DFT results

La2YMgTe5 (Cmc21)
functional: HSE06
calculated E_g (with SOC): 0.00 eV